crystal & space group & case & functional & remark & result \\
\hline
GaSnSbSe$_5$ & No. 11 & - & r2SCAN+rVV10 & - & average volume per atom 26.6 Å³ per atom \\
Rb$_3$S$_2$F & No. 167 & - & G₀W₀@HSE06 & - & minimum direct energy gap E$_g$ from HSE06-based G₀W₀ 4.91 eV; minimum direct gap minus fundamental gap (G0W0 on HSE06) 0.16 eV \\
Mn3SiSe5 & C222 & - & r2SCAN+rVV10 & - & density 4.44 g/cm³; formation energy ΔE$_{cp}$ relative to the most competing phases 30 meV atom⁻¹; E$_{coh}$ 3.95 eV per atom \\
Ca$_2$RhGeO$_6$ & No. 14 & - & r²SCAN & - & density 5.37 g/cm³; E$_{coh}$ 5.21 eV per atom \\
Mn2MoF7 & C2221 & - & HSE06 & - & formation energy from the elements -2.75 eV per atom \\
CrNbRuSe$_6$ & No. 1 & - & r2SCAN+rVV10 & - & average volume per atom 21.0 Å³ per atom \\
(11$\bar{1}$)-oriented FeNi$_3$Ge$_4$ surface & No. 6 & - & PBEsol & - & γ$_{surf}$ 1.71 J/m^2 \\
Ca$_3$SiSe$_5$ & No. 160 & - & r²SCAN & - & magnetization M 0.00 μB per atom \\
MnFeIr$_4$Al$_2$ & No. 123 & - & r²SCAN & - & formation energy from the elements -0.70 eV per atom \\
Co$_{16}$Ni$_8$Au$_3$ & No. 164 & - & r²SCAN & the magnetic order is undecided & magnetization M 1.31 μB per atom \\
Ra2Ba4Au3Sb3 & P-3m1 & (01-11) surface & r2SCAN+rVV10 & - & ionization energy 3.03 eV \\
NbCo$_2$As$_3$ & No. 187 & treated as non-magnetic & r2SCAN+rVV10 & - & density 8.18 g/cm³; E$_{coh}$ 4.72 eV per atom; density of states at the Fermi energy 0.422 per eV per atom \\
AlSi$_3$N$_5$ & No. 173 & - & r²SCAN & - & density 3.20 g/cm³; formation energy ΔE$_{cp}$ relative to the most competing phases 146 meV atom⁻¹; E$_{coh}$ 5.83 eV per atom \\
(11$\bar{2}$3)-oriented Ta$_2$Mn$_3$Co surface & No. 166 & - & r²SCAN & - & γ$_{surf}$ 2.67 J/m^2 \\
Ca$_3$LaAs$_3$ & No. 161 & - & G₀W₀@r2SCAN (with r2SCAN's spin-orbit coupling added) & - & theoretical E$_g$^dir (G0W0+SOC) 1.71 eV; theoretical direct QP gap minus fundamental QP gap (G_0W_0, SOC included) 0.62 eV \\
InVO$_4$ (indium vanadate) & No. 30 & (001)-oriented surface & r²SCAN & may be polar & γ$_{surf}$ 0.85 J/m^2 \\